First-principles data

With RPBE, we obtain for a single Al adatom on W(110) (remark: the same calculation in r2SCAN+rVV10 missed its lab check on metal adatoms) an E_b of the adatom relative to the free atom (negative = bound) of -3.656 eV.

Calculations on an O atom (bonded to 1 In and 2 Ga; 3.23 Å from the defect) at an O vacancy (charge +2; the missing O was bonded to 3 In; nearest metals In at 1.9 Å, In at 2.3 Å, In at 2.3 Å, Ga at 3.0 Å and Ga at 3.5 Å) in a-InGaZnO₄ obtained at a quenching rate of 3 K ps⁻¹ with HSE06 on r²SCAN geometries (remark: such values missed their lab check; a learned potential made the glass) yield a ¹⁷O quadrupole coupling constant (C_Q) of 2.37 MHz.

Calculations on Hg on Si's site in zinc-blende SiGe (space group F-43m) (an ordered alloy, net spin 1 μB at charge -1 and 0 μB at charge -2) with HISS (remark: such values missed their lab check) yield a vertical luminescence energy for conduction-band electron capture, initial defect charge -1 of 0.41 eV, a vertical defect-to-conduction-band transition energy, initial charge -2 of 0.73 eV, a classical (Franck-Condon) emission energy for radiative hole capture at charge -2 of 0.62 eV and a vertical hole photoionization energy of the defect in charge state -1 of 0.94 eV.

Calculations on substitutional Ag on the Zn site at the (101̄0) IDB* in hexagonal ZnO (space group P6₃mc, No. 186) (charge state -1) with r2SCAN yield a silver Bader net charge at the nearest site to the fault plane of 0.54 e, a nearest-neighbor distance of Ag on the site nearest the fault plane of 2.207 Å, a Bader charge of Ag far from the fault of 0.55 e and an Ag nearest-neighbour distance far from the fault plane of 2.284 Å.

Calculations on a surface Si atom (bonded to 3 Si; 2.7 Å below the adsorbate-free surface's top heavy atom; one of 2 alike) beside intact adsorbed CH2 on Si(100)-(2×1), with one H on each dimer atom (coverage 0.85 per nm²) with PBEsol ΔSCF on r²SCAN+rVV10 geometries (remark: at best metastable, as a reacted form is lower; a bond of the surface opens; less sure, as electrons probably drifted into a level that the hole pulls down) yield a Si 2p3/2 core ionization energy (relative to the vacuum level of the surface with no adsorbate, calibrated using one experimental peak) of 103.61 eV and a silicon 2p3/2 core-electron binding energy shift (ΔCEBE) from the same level in the substrate of -0.38 eV.

With RPBE + dilute-defect thermodynamics with r²SCAN vibrations, we obtain for V_Al in cubic PtAl (space group P2₁3, No. 198) (remark: the same calculation in r2SCAN missed its lab check on diffusion in compounds) a log₁₀ of the thermal-equilibrium defect concentration per lattice site at 400 °C at exact stoichiometry of -10.7, a log₁₀ of the thermal-equilibrium defect concentration per lattice site at 400 °C for an 0.2 at.% Al excess of -16.4 and a log₁₀ of the thermal-equilibrium defect concentration per lattice site at 400 °C for an 0.2 at.% Pt excess of -7.0.

With rev-vdW-DF2//r²SCAN+rVV10, we obtain for the reaction HF(g) → F(surface) + 1/2 H2(g) on initially clean Mo(110) after adsorption of 21.5 F atoms per nm² (A = 0.84 nm² per surface cell) (remark: r2SCAN+rVV10 missed its lab check; a rebuilt layer, which a real surface needn't reach) an average reaction energy from zero to this coverage of -0.87 eV.

Calculations on the gas-phase reaction SiPh(OMe)3 → SiPh(OMe)2 + OMe with r²SCAN-D4//PBE0-D3(BJ) (remark: not checked against measurements) yield a bond dissociation enthalpy at 298 K of 474.3 kJ mol⁻¹.

Calculations on vacancy-assisted Mo migration in tetragonal Ti₂CN (space group I4₁/amd, No. 141) (ordered alloy, substitutional on the Ti site, paired with a Ti vacancy) with PBEsol on r²SCAN geometries (remark: not checked against measurements; activation energies built on it missed their lab check) yield a migration barrier E_m (∥ [100]) of 4.77 eV, an upper-bound activation energy for migration in three dimensions of 5.30 eV and an E_saddle,max (solute hops) − E_min (solute–vacancy pair) of 4.75 eV.

Calculations on an In atom (bonded to 5 O at 2.08 to 2.25 Å) in a-InGaO (In:Ga = 1:2) (no defects, quench #2) with HSE06 on r²SCAN geometries (remark: such values missed their lab check, which had only other elements; a learned potential made the glass) yield a ¹¹⁵In quadrupolar coupling constant C_Q of -269 MHz.

Calculations on B on Si's site next to interstitial Cu in α-quartz SiO2 (space group P3221) (charge +1, C1 symmetry, local vibrational mode: the 3rd highest of 3, in a phonon gap) with r2SCAN yield a kinetic energy distribution (KED) fraction for the B atom in the defect of 0.21, a squared amplitude of the normalised mass-weighted eigenvector on a nearby Si atom (highest value among 3 such atoms) of 0.15, a fraction of the mode's kinetic energy on a nearby Si atom (2nd largest contribution among 3 such atoms) of 0.15, a squared amplitude of the normalised mass-weighted eigenvector on one O atom at a distance of 1.41 Å from the defect B of 0.13, a squared amplitude of the normalised mass-weighted eigenvector on one O atom at a distance of 1.39 Å from the defect B of 0.10 and a squared amplitude of the normalised mass-weighted eigenvector on one O atom at a distance of 1.54 Å from the defect B of 0.07.

Calculations on the gas-phase electron-impact dissociative ionization Ag(O₂CH) + e⁻ → Ag⁺ + O₂CH + 2e⁻ with B2GP-PLYP-D3(BJ)//ωB97X-D3(BJ) (remark: not checked against measurements) yield a thermodynamic energy threshold E_thr at 0 K of 10.76 eV.

With r²SCAN+rVV10, we obtain for W grown pseudomorphically on Zr(0001) (3-monolayer film) (remark: the slab's magnetism may be an artefact) a work function (WF) of 4.18 eV, a shortest distance between the first layer and substrate Zr atoms of 2.85 Å, a magnitude of the topmost atomic layer's Hirshfeld magnetic moment per atom (spin only) of 0.00 μ_B and an ε_d − E_F (top layer) of 0.18 eV.

With B2GP-PLYP-D3(BJ)//ωB97X-D3(BJ), we obtain for the CI₂ + I channel of gas-phase CI₃ dissociation (remark: not checked against measurements) a bond dissociation energy D_0 of 1.99 eV.

With r2SCAN, we obtain for O vacancy in the vicinity of the a-In₂O₃/a-HfO₂ interface (0.7 Å into the amorphous HfO2 from interface 2, total charge 0, reaction: the O vacancy + H2 → 2 H on its cations) (remark: one path at one site in one model; the H2 is bound to the site; more than one step, with one saddle converged; not checked against measurements) an activation energy of the reverse reaction of 0.97 eV.

Calculations on a Cl atom (bonded to Al, and to Hf of the surface) of intact adsorbed AlMe2Cl on OH-terminated m-HfO₂(1̄11) (terminal OH: 2.3 nm⁻², bridging OH: 2.3 nm⁻²) (0.76 nm⁻² coverage) with r²SCAN on r²SCAN+rVV10 geometries yield a ground-state partial charge on Cl from Bader analysis of -0.79 e, a q_Bader(Cl) with the core hole (hole charge included) of -0.02 e and a core-hole-induced increase in the adsorbate's Bader electron count (overestimates CT) of 0.16.

Calculations on the reaction MoCl5 → MoCl5* (between the inhibitors) at a full inhibitor layer of acetic acid (bound by AcOH + OH* → C2H3O2* + H2O; 5.7 per nm²), less one molecule per cell, on Co native oxide surface model: wurtzite CoO(0001), 5.7 OH/nm², all bridging (slab cell with a surface area of 1.40 nm²) with HSE06-D3(BJ)//r²SCAN+rVV10 (remark: not checked against measurements; its electronic state is in doubt; the top may be a constrained point on the way into the layer) yield a transition-state energy relative to the separated reactants of -0.30 eV and a surface reaction barrier starting from the adsorbed state of 0.47 eV.

Calculations on Ta in place of one Si atom 6.1 Å below the Si-terminated CoSi2(111) surface with RPBE on rescaled rev-vdW-DF2 geometries (remark: the same calculation in rev-vdW-DF2 missed its lab check on pure metals; the thin clean slab is slightly more stable with its upper planes slid) yield a substitutional formation energy E_form (Ta supplied by solid tantalum, Si removed to solid silicon) of 0.49 eV.

Calculations on the gas-phase oxidative addition Ru(tmm)(CO)2 + CH3CH2I → Ru(C2H5)(tmm)I(CO)2 (tmm: trimethylenemethane) with ωB97X-D3(BJ) (remark: a species has a lower, rearranged form) yield a q_Hirshfeld(Ru) in the product of 0.34 e.

With CCSD(T)//PBE0-D3(BJ), we obtain for the gas-phase reaction HfH4 + NH3 → HfH3(NH2) + H2 (remark: not checked against measurements; the reactants first form a complex; the barrier from the reactants' complex may be much higher) a one-step activation enthalpy at 298 K relative to the separated reactants of -21.6 kJ mol⁻¹.

With transition-state theory on ωB97M-V//r²SCAN+rVV10, we obtain for the reaction N-Ti(NMe2)3* + NH3 → N-Ti(NH2)(NMe2)2* + HNMe2 (co-reactant's ligand exchange; following N-H* + Ti(NMe2)4 → N-Ti(NMe2)3* + HNMe2; the grafted Ti is bonded to one NH of the surface) on (0001) surface of β-Si₃N₄ covered by 6.0 NH₂ and 6.0 NH per nm² (lateral cell area of 1.50 nm²) (remark: r2SCAN+rVV10 missed its lab check on barriers) a log10 of the number of barrier crossings per second per free site from the gas at 1 Torr, 100 °C of -4.9, a log10 of the number of barrier crossings per second per free site from the gas at 1 Torr, 200 °C of -3.3, a log10 of the number of barrier crossings per second per free site from the gas at 1 Torr, 300 °C of -2.3, a log10 of the number of barrier crossings per second per free site from the gas at 1 Torr, 400 °C of -1.6, a log10 of the surface reaction rate constant in s⁻¹, starting from the adsorbed state, at 100 °C of 2.5 and a log10 of the surface reaction rate constant in s⁻¹, starting from the adsorbed state, at 200 °C of 4.8.

With r²SCAN+rVV10, we obtain for Ce-substituted Pca2₁ Hf₀.₅Zr₀.₅O₂, 6.25% of cation sites ((111) film, -2% epitaxial strain, one Hf₁₅Zr₁₅Ce₂O₆₄ SQS supercell) an average dynamical charge of Ce, Born (transverse) of 5.54 e, an average dynamical charge of Hf, Born (transverse) of 5.28 e, an average dynamical charge of Zr, Born (transverse) of 5.37 e and an average dynamical charge of O, Born (transverse) of -2.67 e.

With r²SCAN+rVV10//rev-vdW-DF2, we obtain for the reaction HCl* → Cl* + H* on Co/Si-terminated CoSi(100) precovered with 8.5 Cl per nm² (lateral cell area: 1.17 nm²) (remark: the same calculation in rev-vdW-DF2 missed its lab check on clean surfaces' barriers; the surface itself rearranges; the layer rearranges into a higher form than its reference, and a lower one may exist; the slab's lower magnetic state isn't used) a reverse activation barrier from the separately adsorbed products of 0.48 eV.

With HSE06, we obtain for Hf6NiSb2 (space group P-62m) (r2SCAN structure) a product of bulk resistivity and electron mean free path for current along a, with constant mean free path of 115 ×10⁻¹⁶ Ω m², a ρ₀λ product along c (constant mean free path approximation) of 6.88 ×10⁻¹⁶ Ω m² and a ratio λ/⟨σ⟩ of mean free path to direction-averaged conductivity (constant λ) of 18.4 ×10⁻¹⁶ Ω m².

Calculations on the band of the antisymmetric N-H stretch of NH2 bonded to Al and Hf (one mode per cell) at the reacting site after the step N-H* + HfCl4 → N-HfCl3* + HCl on AlN(101̄0) with 1 ML NH₂ atop surface Al and 1 ML H atop surface N (one per site) (A_cell = 0.9 nm²) with rev-vdW-DF2 (remark: the product may have lower forms) yield an ω_harm of 3372 1/cm.

Calculations on the gas-phase reaction B(OEt)3 + NH3 → B(NH2)(OEt)2 + EtOH with transition-state theory on PBE0-D3(BJ) (remark: not checked against measurements; the barrier from the reactants' complex may be much higher) yield a log10(k′/s⁻¹), with k′ the pseudo-first-order rate constant at 100 Pa co-reactant and 200 °C of -8.2, a log10(k′/s⁻¹), with k′ the pseudo-first-order rate constant at 100 Pa co-reactant and 300 °C of -6.4 and a log10(k′/s⁻¹), with k′ the pseudo-first-order rate constant at 100 Pa co-reactant and 400 °C of -5.0.

With r2SCAN, we obtain for TaN (space group P-6m2) (WC-type structure, in shear on (0001) along [1-100], other stresses relaxed) a Cauchy shear stress at 17.5% shear strain of 28.5 GPa, a Cauchy shear stress at 19.2% shear strain of 27.5 GPa and a Cauchy shear stress at 21% shear strain of 25.9 GPa.

With rev-vdW-DF2, we obtain for the surface reaction CH₂CO(a) → CH₂(a) + CO(a) over Ni-terminated Ni₂Si(100) (δ phase, axes b < a < c) (remark: this method missed its lab check) an energy barrier for the surface reaction from the adsorbed initial state of 0.16 eV and an E_a,app (from the gas-phase reactant) of -1.24 eV.

Calculations on the gas-phase dissociation MoO2(NMe2)2⁺ → MoO(NMe2)2 + O⁺ with ωB97M-V//ωB97X-D3(BJ) (remark: not checked against measurements) yield a ΔE of dissociation at 0 K of 12.30 eV.

With transition-state theory on rev-vdW-DF2//r²SCAN+rVV10, we obtain for the reaction Hf(NEtMe)4 → C12H31HfN4* + H* (by C-H scission; Hf(NEtMe)4 = tetrakis(ethylmethylamido)hafnium) at a full inhibitor layer of ethanol (bound by EtOH → C2H5O* + ½ H2; 4.7 per nm²), less one molecule per cell, on bare Cu(111) (1.48 nm² cell, gas at 10 Pa) (remark: not checked against measurements; a product has no bond to the surface, and might desorb; with estimated vibrations) a log10(k_rev/s⁻¹) at 250 °C of 11.0.

With HSE06+D3(BJ), we obtain for an O dangling bond (backed by two Hf) near the interface of amorphous HfO2 on monolayer WS2 (1.2 Å into the amorphous HfO2 from interface 1) (remark: one site in one model; one charge is only metastable; the glass itself may hold the carrier; this method missed its lab check; includes rebonding) a ΔQ (+1/-1) of 18.2 amu^½ Å.

With scalar-relativistic r²SCAN, we obtain for a pair of neutral Na and Pt atoms in vacuum (for the lowest state found, signed by the polarity of the platinum end) a μ(R = 2 Å) of -5.44 D and a μ(R = 2.2 Å) of -5.92 D.